First-principles data

We ran GGA-PBEsol on LiNbO3-type lithium tantalate (-4.5% biaxial strain in (0001), no Poisson relaxation) and found that its E_strained − E_unstrained is 44.58 meV per atom and its average in-plane normal stress (+ tensile, − compressive) is -16.00 GPa.
When tetragonal In2BiF (P4/nmm) is calculated with GGA-PBEsol, the crystallographic density D_x is 7.657 g cm⁻³, the nearest-neighbor distance averaged over all atoms is 2.776 Å, the unit cell dimension a is 4.031 Å, the c is 12.21 Å and the mean distance between the bismuth site and the 5 closest atoms is 3.108 Å.